First-principles data

- KY2NbO6 (R3): DFT (r2SCAN) (remark: doubtful) hole mass (harmonic mean over directions) 2.629 m_e
- CdHgZn2S4 (Cm): AM05 hole mass (harmonic mean over directions) 0.316 m_e
- Mg2HfTiO6 (R3): DFT (r2SCAN) (remark: doubtful) hole mass (harmonic mean over directions) 2.756 m_e
- Ca2TlInBr5Cl (P1): DFT (r2SCAN) (remark: doubtful) hole mass (harmonic mean over directions) 2.828 m_e
- BaAl2Te4 (Cccm): r2SCAN+D4 hole mass (harmonic mean over directions) 0.637 m_e
- Rb3KS2 (P-4m2): TASK hole mass (harmonic mean over directions) 3.372 m_e
- Tl2TeCl2Br4 (I4/m): DFT (r2SCAN) hole mass (harmonic mean over directions) 2.253 m_e
- GaAl3Sb2As2 (Pmm2): r2SCAN+D4 hole mass (harmonic mean over directions) 0.200 m_e, highest zone-centre vibration of the computed cell 359.2 cm⁻¹, energy of mixing from GaAl3As4 and GaAl3Sb4 in the Pmm2 structure 38.06 meV/atom
- SbPO5 (P4/nmm): AK13 (remark: doubtful) hole mass (harmonic mean over directions) 2.646 m_e
- Sc3YAlN5 (I4mm): DFT (r2SCAN) hole mass (harmonic mean over directions) 0.364 m_e
- Cd2GeSiAs2P2 (C2): DFT-PBEsol hole mass (harmonic mean over directions) 0.148 m_e, shear modulus (Hill average) 34.19 GPa, Young's modulus (Hill average) 88.27 GPa, highest zone-centre vibration of the computed cell 445.9 cm⁻¹, energy of mixing from Cd2GeSiP4 and Cd2GeSiAs4 in the I-4 structure 5.939 meV/atom, Poisson's ratio (Hill average) 0.291
- CsCaAs (P4/nmm): DFT (r2SCAN) (remark: doubtful) hole mass (harmonic mean over directions) 1.284 m_e
- Pb4MgSe2Te3 (R3m): DFT (r2SCAN) hole mass (harmonic mean over directions) 0.169 m_e
- Be3MgSeTe3 (R3m): TM hole mass (harmonic mean over directions) 0.452 m_e
- Na2AgPO4 (I-42m): v2-sregTM hole mass (harmonic mean over directions) 1.727 m_e
- Rb2HfCl6 (P-3m1): DFT (LDA) (remark: doubtful) hole mass (harmonic mean over directions) 1.696 m_e
- BaO4I2 (Ccce): r2SCAN+D3(BJ)-ATM hole mass (harmonic mean over directions) 1.172 m_e, highest zone-centre vibration of the computed cell 734.9 cm⁻¹
- SnGe2SiO8 (Immm): DFT (LDA) hole mass (harmonic mean over directions) 1.296 m_e
- InAl2NP2 (I-4m2): mTASK hole mass (harmonic mean over directions) 0.325 m_e
- LiNbS3 (R3c): MS-B86bl hole mass (harmonic mean over directions) 0.836 m_e
- ScAuS2 (R3m): DFT-PBEsol hole mass (harmonic mean over directions) 0.379 m_e
- Sr2Y2O5 (C2/m): DFT-PBEsol (remark: doubtful) hole mass (harmonic mean over directions) 1.294 m_e
- MnReGa2Si2 (Imma): SOGGA11 hole mass (harmonic mean over directions) 1.083 m_e, energy of mixing from ReGaSi and MnGaSi in the P4/nmm structure 11.93 meV/atom
- SrGe2Br6 (C2/m): SOGGA hole mass (harmonic mean over directions) 1.157 m_e
- MgPb2Zn2Se5 (I-4m2): DFT (r2SCAN) (remark: doubtful) hole mass (harmonic mean over directions) 0.790 m_e
- Au2Al2Se3Te (C2): rMGGAC (remark: doubtful) hole mass (harmonic mean over directions) 0.790 m_e
- Rb2NaLiZn2Se4 (C222): DFT (r2SCAN) (remark: doubtful) hole mass (harmonic mean over directions) 1.197 m_e
- CsRbCdZn2O4 (Cm): TPSS (remark: doubtful) hole mass (harmonic mean over directions) 1.739 m_e
- CaC2N2SeS (P-1): HLE17 (remark: doubtful) hole mass (harmonic mean over directions) 4.360 m_e
- Ca2GeTe3 (P-3m1): DFT-PBEsol (remark: doubtful) hole mass (harmonic mean over directions) 0.761 m_e
- MgLi2SiSe4 (Pmn2_1): DFT (r2SCAN) (remark: doubtful) hole mass (harmonic mean over directions) 1.263 m_e
- Sr2CaO2ClBr (I4mm): hybrid DFT (HSE06) (remark: doubtful) hole mass (harmonic mean over directions) 0.985 m_e